Compound & Symmetry & Theory & Result \\
\hline
SrPt2O6 & P-31m & r2SCAN meta-GGA & rms displacement along one axis at 298 K (Sr) 0.096 Å; rms displacement along one axis at 298 K (Pt) 0.076 Å; rms displacement along one axis at 298 K (O) 0.102 Å \\
cesium chromium chloride Cs$_3$Cr$_2$Cl$_9$ & #194 & r2SCAN+U+rVV10 & rms displacement along one axis at 298 K (Cs) 0.152 Å; rms displacement along one axis at 298 K (Cr) 0.123 Å; rms displacement along one axis at 298 K (Cl) 0.144 Å \\
lanthanum manganese iron sulfide La$_3$MnFeS$_7$ & #173 & r2SCAN meta-GGA & rms displacement along one axis at 298 K (La) 0.095 Å; rms displacement along one axis at 298 K (Mn) 0.102 Å; rms displacement along one axis at 298 K (Fe) 0.093 Å; rms displacement along one axis at 298 K (S) 0.097 Å \\
ScIn(AsO4)2 & I-4m2 & r2SCAN meta-GGA & rms displacement along one axis at 298 K (Sc) 0.067 Å; rms displacement along one axis at 298 K (In) 0.065 Å; rms displacement along one axis at 298 K (As) 0.061 Å; rms displacement along one axis at 298 K (O) 0.089 Å \\
β1-ThK$_2$F$_6$ & - & r2SCAN meta-GGA & rms displacement along one axis at 298 K (K) 0.128 Å; rms displacement along one axis at 298 K (Th) 0.084 Å; rms displacement along one axis at 298 K (F) 0.119 Å \\
barium magnesium uranium sulfide Ba$_3$MgUS$_6$ & #167 & r2SCAN+rVV10 & rms displacement along one axis at 298 K (Ba) 0.095 Å; rms displacement along one axis at 298 K (Mg) 0.096 Å; rms displacement along one axis at 298 K (U) 0.080 Å; rms displacement along one axis at 298 K (S) 0.096 Å \\
LaRhIn5 & P4/mmm & r2SCAN meta-GGA & rms displacement along one axis at 298 K (La) 0.075 Å; rms displacement along one axis at 298 K (Rh) 0.082 Å; rms displacement along one axis at 298 K (In) 0.101 Å \\
rhodium sesquisulfide (Rh$_2$S$_3$) & #167 & r2SCAN meta-GGA & rms displacement along one axis at 298 K (Rh) 0.058 Å; rms displacement along one axis at 298 K (S) 0.064 Å \\
ordered WSe$_{0.5}$S$_{1.5}$ & #6 & r2SCAN+rVV10 & rms displacement along one axis at 298 K (W) 0.064 Å; rms displacement along one axis at 298 K (Se) 0.073 Å; rms displacement along one axis at 298 K (S) 0.074 Å \\
kagome iron monostannide & #191 & r2SCAN meta-GGA & rms displacement along one axis at 298 K (Fe) 0.075 Å; rms displacement along one axis at 298 K (Sn) 0.086 Å \\
YRu2Ge2 & I4/mmm & r2SCAN meta-GGA & rms displacement along one axis at 298 K (Y) 0.089 Å; rms displacement along one axis at 298 K (Ru) 0.067 Å; rms displacement along one axis at 298 K (Ge) 0.070 Å \\
BaSrMgAs2 & Cmc21 & r2SCAN+rVV10 & rms displacement along one axis at 298 K (Ba) 0.114 Å; rms displacement along one axis at 298 K (Sr) 0.101 Å; rms displacement along one axis at 298 K (Mg) 0.105 Å; rms displacement along one axis at 298 K (As) 0.099 Å \\
silver nickel aluminum fluoride AgNiAlF$_6$ & #163 & r2SCAN+U & rms displacement along one axis at 298 K (Ag) 0.122 Å; rms displacement along one axis at 298 K (Ni) 0.102 Å; rms displacement along one axis at 298 K (Al) 0.100 Å; rms displacement along one axis at 298 K (F) 0.124 Å \\
potassium lead oxide K$_4$PbO$_4$ & #2 & r2SCAN meta-GGA & rms displacement along one axis at 298 K (K) 0.142 Å; rms displacement along one axis at 298 K (Pb) 0.105 Å; rms displacement along one axis at 298 K (O) 0.141 Å \\
L21 InZrAu$_2$ & - & r2SCAN meta-GGA & rms displacement along one axis at 298 K (Au) 0.119 Å; rms displacement along one axis at 298 K (Zr) 0.094 Å; rms displacement along one axis at 298 K (In) 0.100 Å \\
yttrium chromium sulfide YCrS$_3$ & #62 & r2SCAN meta-GGA & rms displacement along one axis at 298 K (Y) 0.090 Å; rms displacement along one axis at 298 K (Cr) 0.075 Å; rms displacement along one axis at 298 K (S) 0.086 Å \\